gaseous Ta(NEtMe)3, name: tris(ethylmethylamido)tantalum; binary-encounter-Bethe (BEB) theory on G0W0 levels//ωB97X-D3(BJ) (remark: not checked against measurements); electron-impact ionization rate coefficient (Maxwellian electrons, kT = 2 eV): 6.2e-15 m³/s; electron-impact ionization rate coefficient (Maxwellian electrons, kT = 3 eV): 2.3e-14 m³/s; electron-impact ionization rate coefficient (Maxwellian electrons, kT = 5 eV): 9.1e-14 m³/s; electron-impact ionization rate coefficient (Maxwellian electrons, kT = 10 eV): 3.6e-13 m³/s
gaseous ScH(iPr)2, name: hydridodiisopropylscandium; binary-encounter-Bethe (BEB) theory on Hartree-Fock orbitals with an ωB97M-V threshold (remark: not checked against measurements); electron-impact ionization rate coefficient (Maxwellian electrons, kT = 2 eV): 1.1e-15 m³/s; electron-impact ionization rate coefficient (Maxwellian electrons, kT = 3 eV): 6.4e-15 m³/s; electron-impact ionization rate coefficient (Maxwellian electrons, kT = 5 eV): 3.4e-14 m³/s; electron-impact ionization rate coefficient (Maxwellian electrons, kT = 10 eV): 1.6e-13 m³/s
gaseous RuF(NH2), name: amidofluororuthenium; binary-encounter-Bethe (BEB) theory on G0W0 levels//ωB97X-D3(BJ) (remark: not checked against measurements); electron-impact ionization rate coefficient (Maxwellian electrons, kT = 2 eV): 3.3e-16 m³/s; electron-impact ionization rate coefficient (Maxwellian electrons, kT = 3 eV): 2.4e-15 m³/s; electron-impact ionization rate coefficient (Maxwellian electrons, kT = 5 eV): 1.4e-14 m³/s; electron-impact ionization rate coefficient (Maxwellian electrons, kT = 10 eV): 7e-14 m³/s
gaseous MoF5(NCO), name: pentafluoro(isocyanato)molybdenum; binary-encounter-Bethe (BEB) theory on G0W0 levels//ωB97X-D3(BJ) (remark: not checked against measurements); electron-impact ionization rate coefficient (Maxwellian electrons, kT = 2 eV): 5.4e-17 m³/s; electron-impact ionization rate coefficient (Maxwellian electrons, kT = 3 eV): 7.9e-16 m³/s; electron-impact ionization rate coefficient (Maxwellian electrons, kT = 5 eV): 8.3e-15 m³/s; electron-impact ionization rate coefficient (Maxwellian electrons, kT = 10 eV): 6.3e-14 m³/s
gaseous InMe3(py), name: trimethyl(pyridine)indium; binary-encounter-Bethe (BEB) theory on G0W0 levels//ωB97X-D3(BJ) (remark: not checked against measurements); electron-impact ionization rate coefficient (Maxwellian electrons, kT = 2 eV): 1e-15 m³/s; electron-impact ionization rate coefficient (Maxwellian electrons, kT = 3 eV): 7.1e-15 m³/s; electron-impact ionization rate coefficient (Maxwellian electrons, kT = 5 eV): 4.2e-14 m³/s; electron-impact ionization rate coefficient (Maxwellian electrons, kT = 10 eV): 2e-13 m³/s
gaseous GaMe2(NMe2), name: (dimethylamido)dimethylgallium; binary-encounter-Bethe (BEB) theory on G0W0 levels//ωB97X-D3(BJ) (remark: not checked against measurements); electron-impact ionization rate coefficient (Maxwellian electrons, kT = 2 eV): 5.9e-16 m³/s; electron-impact ionization rate coefficient (Maxwellian electrons, kT = 3 eV): 4.2e-15 m³/s; electron-impact ionization rate coefficient (Maxwellian electrons, kT = 5 eV): 2.6e-14 m³/s; electron-impact ionization rate coefficient (Maxwellian electrons, kT = 10 eV): 1.3e-13 m³/s
gaseous SiHMe, name: hydrido(methyl)silicon; binary-encounter-Bethe (BEB) theory on G0W0 levels//ωB97X-D3(BJ) (remark: not checked against measurements); electron-impact ionization rate coefficient (Maxwellian electrons, kT = 2 eV): 4.3e-16 m³/s; electron-impact ionization rate coefficient (Maxwellian electrons, kT = 3 eV): 2.8e-15 m³/s; electron-impact ionization rate coefficient (Maxwellian electrons, kT = 5 eV): 1.5e-14 m³/s; electron-impact ionization rate coefficient (Maxwellian electrons, kT = 10 eV): 6.6e-14 m³/s
gaseous EtCpH, name: 1-ethylcyclopentadiene; binary-encounter-Bethe (BEB) theory on G0W0 levels//ωB97X-D3(BJ) (remark: not checked against measurements); electron-impact ionization rate coefficient (Maxwellian electrons, kT = 2 eV): 6e-16 m³/s; electron-impact ionization rate coefficient (Maxwellian electrons, kT = 3 eV): 4.2e-15 m³/s; electron-impact ionization rate coefficient (Maxwellian electrons, kT = 5 eV): 2.6e-14 m³/s; electron-impact ionization rate coefficient (Maxwellian electrons, kT = 10 eV): 1.3e-13 m³/s